DFT results

When the (110) facet of gallium oxide (GaO) (space group No. 44) (11.5 Å film) is calculated with r2SCAN meta-GGA, the average nearest-neighbor distance ⟨dNN⟩ is 1.864 Å, the film thickness (nucleus to nucleus) is 10.43 Å and the closest atom–atom distance is 1.807 Å.
We ran GGA-PBEsol on intermetallic CoPd4Al5(101) (space group No. 123) (8.7 Å film) and found that its average nearest-neighbor distance ⟨dNN⟩ is 2.500 Å, its film thickness (nucleus to nucleus) is 7.870 Å and its closest atom–atom distance is 2.336 Å.
We ran GGA-PBEsol on intermetallic Pu2Pd2In(101) (space group No. 127) (3.5 Å film) (remark: not the ground state) and found that its average nearest-neighbor distance ⟨dNN⟩ is 2.902 Å, its film thickness (nucleus to nucleus) is 3.037 Å and its closest atom–atom distance is 2.846 Å.
We ran GGA-PBEsol on intermetallic CoNi(001) (space group No. 12) (15.1 Å film) and found that its average nearest-neighbor distance ⟨dNN⟩ is 2.416 Å, its film thickness (nucleus to nucleus) is 13.40 Å and its closest atom–atom distance is 2.387 Å.
We ran GGA-PBEsol on a (100) film of Ba2PtPd (about 11 Å thick (on the ordered crystal's own axes), with Au for the outermost Pd) and found that its average nearest-neighbor distance ⟨dNN⟩ is 3.017 Å, its distance between the outermost atomic planes is 9.602 Å and its nearest-neighbor distance between a substituted site and the rest of the film is 2.886 Å.
We ran r2SCAN meta-GGA on the (100) surface of In5As2Sb3 (space group Imm2) (9.0 Å film) and found that its average nearest-neighbor distance ⟨dNN⟩ is 2.692 Å, its film thickness (nucleus to nucleus) is 7.595 Å and its closest atom–atom distance is 2.619 Å.
We ran r2SCAN meta-GGA on the (110) facet of gold zinc germanide (AuZnGe) (space group No. 216) (4.3 Å film) and found that its average nearest-neighbor distance ⟨dNN⟩ is 2.560 Å, its film thickness (nucleus to nucleus) is 2.236 Å and its closest atom–atom distance is 2.536 Å.
We ran r2SCAN meta-GGA on the (110) facet of rubidium rhodium cobalt sulfide (Rb2RhCo2S4) (space group No. 69) (7.4 Å film) and found that its average nearest-neighbor distance ⟨dNN⟩ is 2.436 Å, its film thickness (nucleus to nucleus) is 6.492 Å and its closest atom–atom distance is 2.117 Å.
When the (101) surface of IrPt4Ni5 (space group P4/mmm) (10.6 Å film) is calculated with r2SCAN meta-GGA, the average nearest-neighbor distance ⟨dNN⟩ is 2.520 Å, the film thickness (nucleus to nucleus) is 9.918 Å and the closest atom–atom distance is 2.377 Å.
When K2N2Cl(010) (space group No. 12) (10.5 Å film) is calculated with r2SCAN meta-GGA, the average nearest-neighbor distance ⟨dNN⟩ is 2.177 Å, the film thickness (nucleus to nucleus) is 8.655 Å and the closest atom–atom distance is 1.147 Å.
We ran HSE06 hybrid DFT on the (11-20) facet of cadmium mercury zinc selenide (Cd2HgZn2Se5) (space group No. 160) (6.3 Å film) and found that its average nearest-neighbor distance ⟨dNN⟩ is 2.516 Å, its film thickness (nucleus to nucleus) is 4.758 Å and its closest atom–atom distance is 2.395 Å.
We ran r2SCAN meta-GGA on Cu2GeSeTe2(100) (space group No. 44) (8.5 Å film) and found that its average nearest-neighbor distance ⟨dNN⟩ is 2.427 Å, its film thickness (nucleus to nucleus) is 6.617 Å and its closest atom–atom distance is 2.343 Å.
We ran r2SCAN meta-GGA on the (10-10) surface of HfCoAl (space group P-62m) (11.8 Å film) and found that its average nearest-neighbor distance ⟨dNN⟩ is 2.504 Å, its film thickness (nucleus to nucleus) is 10.31 Å and its closest atom–atom distance is 2.399 Å.
When a (100) slab of intermetallic Mg6AuGa (about 7 Å thick ({110} on the underlying tetragonal axes), with Cd for the outermost Mg) is calculated with GGA-PBEsol, the average nearest-neighbor distance ⟨dNN⟩ is 2.884 Å, the distance between the outermost atomic planes is 5.378 Å and the nearest-neighbor distance between a substituted site and the rest of the film is 2.907 Å.
We ran GGA-PBEsol on a (10-10) slab of magnesium indium arsenide (MgIn2As2) (about 10 Å thick (on the ordered crystal's own axes), with Ga for the outermost In) and found that its average nearest-neighbor distance ⟨dNN⟩ is 2.643 Å, its distance between the outermost atomic planes is 10.05 Å and its nearest-neighbor distance between a substituted site and the rest of the film is 2.548 Å.
We ran r2SCAN meta-GGA on intermetallic MgNbOsGa(110) (space group No. 216) (6.6 Å film) and found that its average nearest-neighbor distance ⟨dNN⟩ is 2.615 Å, its film thickness (nucleus to nucleus) is 5.933 Å and its closest atom–atom distance is 2.557 Å.
When a 2D slab of TaO2I (space group No. 63) (1 layer) is calculated with HSE06+D3, the average nearest-neighbor distance ⟨dNN⟩ is 2.204 Å, the distance between the outermost atomic planes is 7.306 Å, the lattice parameter a is 3.769 Å and the b-axis length is 3.837 Å.
We ran HSE06 hybrid DFT on AcZnAsO(100) (space group No. 129) (8.3 Å film) and found that its average nearest-neighbor distance ⟨dNN⟩ is 2.423 Å, its film thickness (nucleus to nucleus) is 6.351 Å and its closest atom–atom distance is 2.327 Å.
When the (11-20) surface of LaAuZnAs2 (space group P3m1) (6.5 Å film) is calculated with r2SCAN meta-GGA, the average nearest-neighbor distance ⟨dNN⟩ is 2.589 Å, the film thickness (nucleus to nucleus) is 4.992 Å and the closest atom–atom distance is 2.423 Å.
We ran r2SCAN meta-GGA on the (010) facet of vanadium ruthenium silicide (V5Ru6Si) (space group No. 65) (12.7 Å film) and found that its average nearest-neighbor distance ⟨dNN⟩ is 2.510 Å, its film thickness (nucleus to nucleus) is 10.82 Å and its closest atom–atom distance is 2.406 Å.
When the (100) surface of Ba2Pt2In (space group C2/c) (10.1 Å film) is calculated with r2SCAN meta-GGA, the average nearest-neighbor distance ⟨dNN⟩ is 2.883 Å, the film thickness (nucleus to nucleus) is 8.771 Å and the closest atom–atom distance is 2.719 Å.
We ran r2SCAN meta-GGA on intermetallic TaSn2(11-20) (space group No. 180) (11.6 Å film) and found that its average nearest-neighbor distance ⟨dNN⟩ is 2.855 Å, its film thickness (nucleus to nucleus) is 10.93 Å and its closest atom–atom distance is 2.736 Å.
We ran r2SCAN meta-GGA on Zr4CN(110) (space group No. 109) (8.1 Å film) and found that its average nearest-neighbor distance ⟨dNN⟩ is 2.232 Å, its film thickness (nucleus to nucleus) is 7.089 Å and its closest atom–atom distance is 2.112 Å.
When the (110) facet of copper platinum antimonide (CuPtSb) (space group No. 216) (10.7 Å film) is calculated with r2SCAN meta-GGA, the average nearest-neighbor distance ⟨dNN⟩ is 2.584 Å, the film thickness (nucleus to nucleus) is 9.031 Å and the closest atom–atom distance is 2.552 Å.
When intermetallic MgYPdAg(110) (space group No. 216) (16.8 Å film) is calculated with r2SCAN meta-GGA, the average nearest-neighbor distance ⟨dNN⟩ is 2.851 Å, the film thickness (nucleus to nucleus) is 14.79 Å and the closest atom–atom distance is 2.753 Å.
When intermetallic ZrCoPt2(100) (space group No. 139) (3.9 Å film) is calculated with r2SCAN meta-GGA, the average nearest-neighbor distance ⟨dNN⟩ is 2.708 Å, the film thickness (nucleus to nucleus) is 2.063 Å and the closest atom–atom distance is 2.702 Å.
When the (100) facet of indium gallium antimonide (InGa4Sb5) (space group No. 44) (8.8 Å film) is calculated with r2SCAN meta-GGA, the average nearest-neighbor distance ⟨dNN⟩ is 2.665 Å, the film thickness (nucleus to nucleus) is 7.343 Å and the closest atom–atom distance is 2.633 Å.
We ran r2SCAN meta-GGA on intermetallic Sr6Pt2Au(11-20) (space group No. 162) (7.4 Å film) and found that its average nearest-neighbor distance ⟨dNN⟩ is 2.925 Å, its film thickness (nucleus to nucleus) is 5.752 Å and its closest atom–atom distance is 2.870 Å.
When intermetallic Sc2RhPd(110) (space group No. 123) (6.8 Å film) is calculated with r2SCAN meta-GGA, the average nearest-neighbor distance ⟨dNN⟩ is 2.729 Å, the film thickness (nucleus to nucleus) is 4.616 Å and the closest atom–atom distance is 2.635 Å.
We ran GGA-PBEsol on the (110) facet of iridium cobalt silicide (Ir3CoSi2) (space group No. 26) (6.9 Å film) and found that its average nearest-neighbor distance ⟨dNN⟩ is 2.355 Å, its film thickness (nucleus to nucleus) is 5.685 Å and its closest atom–atom distance is 2.310 Å.
When the (100) facet of radium strontium fluoride (RaSr2F6) (space group No. 139) (6.3 Å film) is calculated with HSE06 hybrid DFT, the average nearest-neighbor distance ⟨dNN⟩ is 2.505 Å, the film thickness (nucleus to nucleus) is 4.278 Å and the closest atom–atom distance is 2.407 Å.
We ran r2SCAN meta-GGA on the (001) facet of titanium tantalum oxide (TiTaO4) (space group No. 13) (5.0 Å film) and found that its average nearest-neighbor distance ⟨dNN⟩ is 1.887 Å, its film thickness (nucleus to nucleus) is 4.067 Å and its closest atom–atom distance is 1.876 Å.